Zr2FePt3Si4 in P-4m2 was studied in r2SCAN meta-GGA, where its DOS(E_F) (with SOC) equals 0.20 per eV per atom and its cohesion energy calculated with SO coupling equals 5.87 eV atom⁻¹.
Within r2SCAN meta-GGA, Sc₃RhIn₂Al₃ in P6̄2m is found to have a mean net atomic charge of Sc from Bader analysis of 1.51 e, a mean net atomic charge of Rh from Bader analysis of -3.56 e, a mean net atomic charge of In from Bader analysis of -2.03 e and a mean net atomic charge of Al from Bader analysis of 1.02 e.
Within r2SCAN meta-GGA, BaAgIn₂ in Cmcm is found to have a volume-specific absorption cross-section σ_abs/V of a small sphere in H₂O (400–700 nm) of 16 μm²/μm³ and a volume-specific absorption cross-section σ_abs/V of a small sphere in H₂O (700–1350 nm) of 6.7 μm²/μm³.
V3Al in P4/mmm was studied in r2SCAN meta-GGA (remark: metallic, and in good metals electrons carry most of the heat), where its carrier thermal conductivity at room temperature according to the Wiedemann–Franz law equals 21 W/mK, its B/G equals 1.58, its longitudinal sound velocity equals 6.97 km s⁻¹, its sound velocity v_T (shear mode) equals 4.09 km s⁻¹, its mean sound speed equals 4.53 km s⁻¹, its T_D equals 557 K and its minimum lattice thermal conductivity κ_min equals 1.4 W/mK.
Sr₄PdSn in C2/c was studied in r2SCAN meta-GGA, where its formation enthalpy equals -0.52 eV atom⁻¹.
Within r2SCAN meta-GGA, Ti3Mn3GeSi2 in P-62m is found to have a mean net atomic charge of Ti from Bader analysis of 1.30 e, a mean net atomic charge of Mn from Bader analysis of 0.13 e, a mean net atomic charge of Ge from Bader analysis of -1.27 e and a mean net atomic charge of Si from Bader analysis of -1.52 e.
Within r2SCAN meta-GGA, NbCo6Al5 in Cmmm is found to have a per-atom electron population of the occupied Nb(4d) states of 4.3, a normalized first moment of the occupied Nb 4d projected density of states about E_F of -3.49 eV, a per-atom electron population of the occupied Co(3d) states of 8.0, a normalized first moment of the occupied Co 3d projected density of states about E_F of -2.26 eV, a per-atom electron population of the occupied Al(3p) states of 2.4 and a normalized first moment of the occupied Al 3p projected density of states about E_F of -4.25 eV.
Sc₆CoSb₂ in P6̄2m was studied in r2SCAN meta-GGA, where its principal EFG component V_zz at the Co site equals 2.87 ×10²¹ V/m², its asymmetry parameter of the electric field gradient at Co equals 0.00, its unsigned quadrupole coupling constant (QCC) of Co equals 29.2 MHz, its maximum cobalt nuclear quadrupole resonance (NQR) frequency equals 6.26 MHz, its principal EFG component V_zz at the Sb site equals -1.26 ×10²¹ V/m² and its asymmetry parameter of the electric field gradient at Sb equals 0.00.
Within r2SCAN meta-GGA, CeYCu₂O₂Te₂ in P4mm is found to have an average electron effective mass of 1.40 m0.
Se₂O₃F₂ in P1̄ was studied in r2SCAN+rVV10 shifted to the HSE06 gap, where its absorption threshold for vertical transitions at α = 1 μm⁻¹ equals 5.30 eV, its calculated onset energy in excess of the band gap E_g equals 0.16 eV, its absorption threshold for vertical transitions at α = 10 μm⁻¹ equals 5.32 eV, its direct contribution to the absorption coefficient at 589 nm equals 0.00 per μm and its theoretical maximum power conversion efficiency of a 0.5 μm thick solar cell from direct absorption equals 0.0 %.
Ag₃PdSc₃O₈ in C2/m was studied in r2SCAN meta-GGA, where its second-order elastic constant C46 equals -0.5 GPa.
CaFeCoGe₂ in I4̄m2 was studied in r2SCAN meta-GGA, where its mean atomic volume equals 16.8 A^3/atom.
Within r2SCAN shifted to the HSE06 gap, LaYCu2O2Se2 in P4mm is found to have a n_∞ of 2.60, an optical dielectric constant of 6.77, a refractive index n (λ = 589 nm) of 2.81, a long-wavelength birefringence of 0.100, a Δn at 589 nm of 0.170 and an absorption threshold for vertical transitions at α = 1 μm⁻¹ of 2.42 eV.
Within r2SCAN+rVV10, TlAmBr₃ in Cmcm is found to have a hole effective mass along [100] of 2.6 m0 and an effective mass of holes in the c direction of 4.3 m0.
Sr₂(SeO₄)F₂ in C2/c was studied in r2SCAN shifted to the HSE06 gap, where its absorption threshold for vertical transitions at α = 1 μm⁻¹ equals 6.84 eV, its calculated onset energy in excess of the band gap E_g equals 0.68 eV, its absorption threshold for vertical transitions at α = 10 μm⁻¹ equals 7.31 eV, its direct contribution to the absorption coefficient at 589 nm equals 0.00 per μm and its theoretical maximum power conversion efficiency of a 0.5 μm thick solar cell from direct absorption equals 0.0 %.
Hf₂Al₃Si₂ in C2/m was studied in r2SCAN meta-GGA, where its imaginary dielectric function ε_2 (interband only) at 3 eV equals 23 and its imaginary dielectric function ε_2 (interband only) at 5 eV equals 12.